PtCuAl4 [R-3m] was studied in DFT (PBEsol), where its ρ(300 K) equals 7 μΩ·cm.
Ti3Mo3PtAl [R3] was studied in DFT (PBEsol), where its ρ(300 K) equals 133 μΩ·cm.
Within DFT (r2SCAN), Y3RuNi2 [P4/mmm] (on the lattice of Y3RuAu2) is found to have a ρ(300 K) of 16 μΩ·cm.
BaPtAl2 [R3m] was studied in DFT (r2SCAN), where its ρ(300 K) equals 65 μΩ·cm.
Within DFT (r2SCAN), ordered Hf0.5Zr0.5TaSi [Cm] is found to have a ρ(300 K) of 28 μΩ·cm.
Within DFT (PBEsol), LaCoGa3 [I4mm] is found to have a ρ(300 K) of 48 μΩ·cm.
BaZnIn3 [I4mm] was studied in DFT (r2SCAN), where its ρ(300 K) equals 20 μΩ·cm.
Within DFT (r2SCAN), WMoPt2 [Pmm2] is found to have a ρ(300 K) of 18 μΩ·cm.
CaHfGa [P4/nmm] was studied in DFT (PBEsol), where its ρ(300 K) equals 50 μΩ·cm.
LaRhIn5 [P4/mmm] was studied in DFT (r2SCAN), where its ρ(300 K) equals 14 μΩ·cm.
Within DFT (r2SCAN), HfTaMo4 [Cmmm] is found to have a ρ(300 K) of 6 μΩ·cm.
LaNi2Ga [R-3m] (keeping the LaNi2Si lattice) was studied in DFT (PBEsol), where its ρ(300 K) equals 27 μΩ·cm.
Within DFT (PBEsol), Ti2MoAlC2 [P6_3mc] is found to have a ρ(300 K) of 37 μΩ·cm.
Zr3Ti3Sn2P [P-62m] (keeping the Zr3Ti3Ge2P lattice) was studied in DFT (PBEsol) (remark: doubtful), where its ρ(300 K) equals 38 μΩ·cm.
Within DFT (r2SCAN), MgZr3N [Pm-3m] is found to have a ρ(300 K) of 33 μΩ·cm.
Within DFT (PBEsol), LaAu5 [F-43m] is found to have a ρ(300 K) of 47 μΩ·cm.
Within DFT (r2SCAN), TiAu5 [P-62m] (keeping the ScAu5 lattice) is found to have a ρ(300 K) of 39 μΩ·cm.
YPdAl5 [P4/mmm] (keeping the YNiAl5 lattice) was studied in DFT (r2SCAN), where its ρ(300 K) equals 9 μΩ·cm.
Within DFT (r2SCAN), CaLaPd2As2 [P-3m1] is found to have a ρ(300 K) of 21 μΩ·cm.
Within DFT (r2SCAN), A15 Mo3Sn [Pm-3n] is found to have a ρ(300 K) of 18 μΩ·cm.
RhCu7 [Fm-3m] was studied in DFT (r2SCAN), where its ρ(300 K) equals 6 μΩ·cm.
Al3Sn [Pm-3m] was studied in DFT (PBEsol), where its ρ(300 K) equals 8 μΩ·cm.
Within DFT (r2SCAN), dinickel boride [C2/m] is found to have a ρ(300 K) of 9 μΩ·cm. Measurements on Ni2B (I4/mcm) find a resistivity of 14 μΩ cm (298 K).
Within DFT (r2SCAN), Mo2AlC MAX phase is found to have a ρ(300 K) of 16 μΩ·cm.